DFT results

r2SCAN run on β-Ga2O3 [C2/m], Au on Ga's site, on the Ga site with 6 O neighbours at a mean 2.00 Å, net spin 0 μB at charge +2 and 1 μB at charge +1 (remark: the host also self-traps holes; such energies were too low in their lab check) finished: vertical photoionization energy for hole emission from charge state +2 = 1.81 eV
ωB97X-D3(BJ) run on gas-phase abstraction Mo((CH3)3CN)2Cl2 + SiH3 → Mo((CH3)3CN)2Cl + SiH3Cl finished: Hirshfeld charge of Mo in the first product = 0.64 e, length of the new silicon–chlorine bond in the second reaction product = 2.05 Å, MBO(Si–Cl) for the new bond in the second product = 1.13, Hirshfeld atomic charge of Si in the second reaction product = 0.34 e
rev-vdW-DF2 run on reaction Ru(dmbd)(CO)3* → Ru(CH3C(CH2)C(CH2)CH2)(CO)3* + H* on Al-terminated RuAl(100) precovered with 1.2 dmbd per nm², 1.61 nm² cell, dmbd: 2,3-dimethylbutadiene (remark: this method missed its lab check on clean surfaces' barriers; the barrier may be far too high, as the path may not begin at the reactant's lowest pose; it binds differently on the clean surface) finished: transition-state destabilisation relative to the clean surface, both energies referenced to the gas (positive = less stable) = 0.78 eV
DD-r2SCAN run on hexagonal La2O3, Ge at the La position (Ge_{La}), N↑ − N↓ equivalent to 0 μB at q = -1 and 1 μB at q = -2 (remark: one charge is never the lowest (negative U); one vibration describes it poorly; from an extrapolated curve; such values missed their lab check) finished: Huang–Rhys factor S for relaxation in charge state -2 from the geometry of charge state -1 = 100
r2SCAN run on S replacing Si at the coincidence-site interface joining the (001) face of B20 CoSi to the (110) face of body-centred cubic Ta, solute on the most compressed Si site, 1 solute per 1.15 nm², 6:15 surface-cell match, 1° rotation, Ta strained 2.7% and -3.2% (remark: not checked against measurements; an idealized interface, with no sites tried inside the Ta; r2SCAN probably overstates its magnetism; the host has moments that may be an artifact; the interface was relaxed in a higher electronic state) finished: segregation energy relative to a substitutional site in bulk CoSi (negative = favorable segregation) = -0.46 eV
ωB97M-V/C-PCM//B3LYP-D4 run on aqueous hydrolysis of the Si–N bond in the silicon nitride cluster model Si(OH)3–N(SiH3)2, assisted by acetic acid, extra explicit waters: 3, etchant: 1 M, mechanism: associative (remark: this method missed its lab check; in ωB97M-V/SMD it lies below a neighboring minimum, so is no barrier from that side) finished: ΔG(TS2, Si–N cleavage + H transfer) vs. separated reactants at 25 °C = 47.4 kJ/mol
DD-PBE0 on HSE06 geometries run on monoclinic HfO2 [P21/c, No. 14], S–Zr complex (S_{O}–Zr_{Hf}), charge +1, spin 1/2, on the O site with 3 Hf at a mean 2.08 Å, about C1 symmetry, nucleus: Zr with 6 O at 2.04 to 2.23 Å and 1 S at 2.89 Å, part of the defect, 2.89 Å from the atom with the most spin (remark: this charge is never the stable one; the isotropic part is numerically unsure by about 3 MHz; the isotropic part lacks core polarization) finished: ⁹¹Zr Fermi contact term A_iso = -3.70 MHz
PBEsol run on single Cu adatom at a close-packed step of Pd(100) (remark: the same calculation in r2SCAN+rVV10 missed its lab check on barriers) finished: terrace hopping barrier, upper terrace = 0.768 eV, migration barrier along the step bottom, by hopping = 0.523 eV, energy barrier for an adatom at the upper step edge to hop down to the lower terrace = 0.954 eV, ΔEES for the hopping mechanism, ETS(descent) − ETS(terrace) = 0.232 eV, Ea for step descent by exchange (initial state at the upper step edge) = 0.807 eV, Ehrlich-Schwoebel (ES) barrier, exchange mechanism, as descent saddle minus terrace saddle = 0.086 eV
HSEsol run on Si2N2O [Cmc21], Al on Si's site next to P on Si's site, in its lowest form at each charge (remark: the supercell may bias an open shell's anisotropy; not checked against measurements) finished: lowest principal elastic dipole moment at charge +1 and EF = Ev (positive sign: defect expands the lattice) = -3.2 eV, intermediate principal value of the force dipole tensor (elastic dipole, positive for dilation of the crystal) in the +1 charge state, EF at the valence band top = -0.4 eV, elastic dipole tensor, max. principal value (q = +1, EF at VBM, > 0 for expansion) = 1.2 eV
HSE06 run on MgO, interstitial Sn (Sn_{i}), most stable configuration on the diffusion path (remark: not checked against measurements) finished: ΔV_rel (q = +2, EF = EV) = 38.6 Å³, relaxation volume of the defect with charge +2, electron chemical potential at the CBM = 59.3 Å³
r2SCAN run on amorphous mixed oxide of indium, gallium and zinc in the atomic proportions 10:1:1, In atom (neighbours O at 2.09, 2.15, 2.16 and 2.21 Å; H at 1.74 Å; nearest metal Zn at 3.12 Å; 1.74 Å from the defect) at an O vacancy holding one H (charge -1; as H on metal; the missing O was bonded to 4 In; nearest metals In at 2.0 Å, In at 2.0 Å, In at 2.5 Å, In at 2.5 Å and Zn at 3.4 Å) (remark: such values missed their lab check, which had only other elements; a learned potential made the glass; it may ionize in a larger cell; metals trap two of the electrons, and in HSE06 such forms are almost never as stable as charge +1) finished: ¹¹⁵In quadrupolar coupling constant C_Q = -384 MHz, electric-field-gradient (EFG) asymmetry η = 0.53
DD-r2SCAN run on Si, In–In complex (In_{Si}–In_{Si}), N↑ − N↓ equivalent to 0 μB at q = 0 and 1 μB at q = -1 (remark: from an extrapolated curve; such barriers missed their lab check, and real ones can be far lower) finished: classical electron capture barrier at charge 0 from the configuration coordinate diagram = 0.06 eV
r2SCAN+rVV10 run on α-cristobalite SiO2(101) with 4.9 single silanols per nm², band of the Si-O stretch of OH bonded to Si (mixed with the motion of the slab's own bonds; one mode per cell) at the reacting site before the step O-HfCl3* + H → O-HfCl2* + HCl (earlier: HfCl4 binds at O-H and loses Cl as HCl), 1.6 nm² cell (remark: such values missed their lab check in r2SCAN+rVV10) finished: ν̃_harm = 929 cm-1, harmonic frequency ω of the deuterated analog (D for H) = 909 cm-1
r2SCAN run on S-for-Co substitution at the coincidence-site-lattice interface of CoSi2(111) (Si-terminated) and Ti(0001), substitution at the most open Co site, coverage one solute per 0.86 nm², 7:12 surface-cell coincidence, twist 10.9°, Ti strained -2.2%/-2.2% (remark: not checked against measurements; an idealized interface, with no sites tried inside the Ti; the partner has distorted; a lower, rearranged form isn't counted; may depend strongly on the coverage; the host has moments that may be an artifact; the interface was relaxed in a higher electronic state) finished: segregation energy relative to a substitutional site in bulk CoSi2 (negative = favorable segregation) = 0.16 eV
r2SCAN run on amorphous In-Ga-Zn oxide (In:Ga:Zn = 2:1:3), Zn atom (bonded to 4 O; 3.69 Å from the defect) at interstitial H (charge -1; as a hydroxyl; nearest metals Zn at 2.5 Å, Zn at 2.6 Å, Zn at 2.6 Å, Ga at 2.7 Å and In at 2.7 Å) (remark: such values missed their lab check; a learned potential made the glass; it may ionize in a larger cell; metals trap two of the electrons, and in HSE06 such forms are almost never as stable as charge +1) finished: electric quadrupole interaction constant C_Q(⁶⁷Zn) = 12.5 MHz, electric-field-gradient (EFG) asymmetry η = 0.88
r2SCAN+rVV10//rev-vdW-DF2 run on sublimation 1/2 Ga2(C4H11OSi)2(CH2SiMe3)4(s) → GaC12H33OSi3(g) (C4H11OSi has SMILES C[Si](C)(C)C[O-], CH2SiMe3 has SMILES C[Si](C)(C)[CH2-]), molecular crystal, space group P-1, Z = 2 in the primitive cell (remark: the same calculation in rev-vdW-DF2 missed its lab check on differences between like compounds) finished: static sublimation energy without vibrational contributions = 179.7 kJ/mol, heat of sublimation at 298 K = 174.7 kJ/mol
BEEF-vdW on rev-vdW-DF2 geometries run on bare tetragonal SrTiO3(001), SrO-ended, ordered monolayer of the amine C18H39N (R-NH2 → RNH2*, R = octadecyl), 4.95 molecules/nm², 3 per cell (remark: not checked against measurements) finished: SAM formation energy per molecule vs the unfunctionalized surface and gas-phase precursor (negative if exothermic) = -1.64 eV
r2SCAN-D4/SMD//B3LYP-D4 run on cleavage of the Sn-O bond in SnF3-OSi(OH)3 (a model cluster for Sn silicate) by aqueous HCl, pathway with the new ligand coordinating to the metal first, 3 additional explicit waters, preformed etchant complex at 1 mol/L (remark: this method missed its lab check; the change with temperature is unreliable; the metal has fewer neighbors than in many solids, so may react far more easily than its film; the metal may hold too few waters; ωB97M-V's barriers on metals are below measured ones; forms with a further bridge, which can be much lower, were left out) finished: log₁₀(k_TST/s⁻¹) per bond (80 °C, [preassociated etchant] = 1 M) = 5.6
r2SCAN ΔSCF on r2SCAN+rVV10 geometries run on bare Si0.5Ge0.5(100), with buckled dimers (p(2×2)), surface Ge atom (bonded to 3 Si, and to Hf of the adsorbate; 0.2 Å below the adsorbate-free surface's top heavy atom) beside reacted HfCp(NMe2)3 (split into C9H17HfN2 (on Ge) and C2H6N (on Si)), coverage 0.82 per nm² (remark: its lab check passed, but had no case like this; one random arrangement of the alloy; a 3p hole stands in for the 3d one; other products may be lower) finished: Ge 3d5/2 core-level binding energy (CLBE, from the surface's pre-adsorption vacuum level, aligned to one measured peak) = 33.52 eV, Ge 3d5/2 binding energy shift relative to the substrate peak = -0.40 eV, initial-state contribution to the substrate-referenced germanium 3d5/2 binding-energy shift = -0.41 eV, final-state term of ΔEB(Ge 3d5/2) relative to the substrate peak = 0.01 eV
PBEsol run on antipolar o-Hf0.5Zr0.5O2 (Pbca), epitaxially strained to the (011) plane of the polar phase at -1% biaxial strain, in its own lowest-energy orientation, single Hf16Zr16O64 SQS (remark: not checked against measurements) finished: pseudocubic lattice parameter, shortest axis = 5.010 Å, intermediate pseudocubic lattice constant = 5.055 Å, longest edge of the pseudocubic cell = 5.190 Å
HSE06 run on amorphous Al2O3 film on a β-Ga2O3(-201) substrate, Ga atom (bonded to 5 O at 1.83 to 2.17 Å; 3.6 Å from the defect's centre; 0.2 Å into the β-Ga2O3 from the interface) at interstitial H (charge +1; 0.5 Å into the amorphous Al2O3 from the interface) in a stack (remark: one small model of the interface; the glass has partly ordered) finished: ground-state IAO charge of Ga = 1.16 e
ωB97M-V/SMD//B3LYP-D4 run on aqueous cleavage of the Ti-N bond of Ti(OOH)(OH)2-NHTi(OH)3 (a cluster model of titanium nitride in peroxide) by water, hydrolysis in pure water, 3 additional explicit water molecules (remark: this method missed its lab check; the metal has fewer neighbors than in many solids, so may react far more easily than its film; the metal may hold too few waters; ωB97M-V's barriers on metals are below measured ones; forms with a further bridge, which can be much lower, were left out) finished: Δ‡G at 25 °C (greatest increase from the reactants or any preceding local minimum) = 26.4 kJ/mol, lg(k/s⁻¹) per bond from Eyring theory in pure H2O at 25 °C = 8.2
r2SCAN ΔSCF on r2SCAN+rVV10 geometries run on bare bixbyite In2O3(111), surface O atom (bonded to 2 In, and to Si of the adsorbate; 0.2 Å above the adsorbate-free surface's top heavy atom) beside reacted SiCl4 (split into Cl3Si (on O) and Cl (on In)), coverage 0.56 per nm² (remark: its lab check passed, but had no case like this; other products may be lower) finished: O 1s core-level binding energy (CLBE, from the surface's pre-adsorption vacuum level, aligned to one measured peak) = 536.82 eV, O 1s binding energy shift relative to the substrate peak = 1.88 eV, initial-state contribution to the substrate-referenced oxygen 1s binding-energy shift = 1.07 eV, final-state term of ΔEB(O 1s) relative to the substrate peak = 0.81 eV
r2SCAN run on rutile TiO2 [P42/mnm, No. 136], Co at the Ti position (Co_{Ti}), N↑ − N↓ equivalent to 4 μB at q = -1 and 3 μB at q = -2 (remark: the spin is unsure; a lower electronic state was found; depends on the cell's size; this method missed its lab check) finished: double acceptor level (−/2−) above Ev = 0.88 eV, double acceptor level (−/2−) below Ec = 1.34 eV
ωB97M-V/SMD//B3LYP-D4 run on the aqueous cleavage of the Nb-O bond of NbO(OH)2-ONbO(OH)2 (a cluster model of Nb2O5) by H2O2 (keeping its O-O bond), 3 further explicit waters, etchant at 1 mol/L, an alternative to the lowest path found, a path on which the metal first binds the new group (remark: this method missed its lab check; the metal has fewer neighbors than in many solids, so may react far more easily than its film; the metal may hold too few waters; ωB97M-V's barriers on metals are below measured ones; forms with a further bridge, which can be much lower, were left out) finished: Δ‡G at 25 °C (greatest increase from the reactants or any preceding local minimum) = 51.0 kJ/mol
r2SCAN+rVV10 run on short-circuited TaN(111)/Pca2_1-Hf0.5Zr0.5O2(001)/TaN(111) heterostructure with each electrode terminated by its Ta plane, monodomain ordered-alloy film 8 cation layers thick, rock-salt TaN strained into registry with it, atomically sharp interfaces, cubic fluorite taken as zero polarization, F added to the top interface at 1/2 per outermost cation, Pup state (toward the top electrode) (remark: not checked against measurements; an electrode reconstructed) finished: out-of-plane polarization Pz of the film's central structure, evaluated at zero field with cubic fluorite as the reference = 51.8 μC/cm2, electric displacement field (D) at the film midplane = 51.2 μC/cm2, mid-film strain along the film normal, referenced to bulk with identical in-plane lattice constants = 0.0 %
r2SCAN+rVV10 run on β-Si3N4(0001) with 6.0 NH2 and 6.0 NH per nm², band of the antisymmetric C-H stretch of CH3 bonded to C (12 modes per cell) at the reacting site after the step N-H* + Mo(NtBu)2(NMe2)2 → N-Mo(NtBu)2(NMe2)* + HNMe2, 1.5 nm² cell (remark: such values missed their lab check in r2SCAN+rVV10; the product may have lower forms) finished: position of the band's lowest-lying mode in the harmonic approximation = 3084 cm-1, highest harmonic frequency in the band = 3107 cm-1
HISS run on ZnO, Os at the Zn position (Os_{Zn}), net magnetization 2 μB (q = +2), 3 μB (q = +1), metastable geometry for q = +2 (remark: a lower electronic state was found; the spin is unsure; such values missed their lab check) finished: reorganisation energy λ for q = +2, starting at the q = +1 equilibrium geometry = 1.32 eV, Huang–Rhys factor S for relaxation in charge state +2 from the geometry of charge state +1 = 50, effective vibrational quantum ħΩ at charge +2 along the generalized coordinate Q between charge states +2 and +1 = 23 meV, effective vibrational quantum ħΩ at charge +1 along the generalized coordinate Q between charge states +2 and +1 = 24 meV, 0 K emission peak width (FWHM) for capture of a VBM hole by the +1 charge state = 0.43 eV
PBEsol on r2SCAN geometries run on cubic InP [F-43m, No. 216], In knock-on, E_recoil = 15.7 eV, single run, T = 0 K, N = 144 atoms, CN = 4 (P), PKA direction [0.27 -0.77 1], 48° off the PKA→P bond vector, impact parameter b = 1.0 Å to In 4.0 Å ahead (remark: not checked against measurements) finished: trajectory's peak potential energy above that of the defect-free crystal = 10.76 eV
PW6B95-D3(BJ)//ωB97X-D3(BJ) run on gas-phase abstraction step Co(TMEDA)Cl2 + Cl → Co(CH3N(CH2)CH2CH2N(CH3)CH3)Cl2 + HCl, tmeda: tetramethylethylenediamine (remark: the same calculation in ωB97M-V missed its lab check on transition metals' reaction enthalpies; spin-contaminated) finished: enthalpy change of the reaction at 298 K = -79.8 kJ/mol
r2SCAN+rVV10 run on pristine Co(0001), surface Co atom (bonded to 9 Co, and to C and Al of the adsorbate; 0.1 Å above the adsorbate-free surface's top heavy atom) beside intact adsorbed AlEt3, surface coverage 1.19 nm⁻² (remark: partly dissociated, with a bond stretched by over 18%; at best metastable, as a reacted form is lower) finished: smallest bonded Co–Co distance = 2.42 Å, max. Co-Co bond distance = 2.54 Å, d(Co–C_ads) = 2.12 Å, d(Co–Al_ads) = 2.45 Å
HSE06 run on Ti on Hf's site in a stack of monoclinic HfO2(010) between TiN(001) electrodes with 7.5 more O per nm², 10.7 Å from the electrode's outer plane at interface 2, in the monoclinic HfO2, at a site bonded to 7 O, 9.4×10¹³ per cm² (remark: one site in one model; a hybrid's energy for a metal is a doubtful reference; not checked against measurements) finished: formation energy (EF = electrode Fermi level, μ_Ti and μ_Hf from hcp Ti and hcp Hf) = 1.75 eV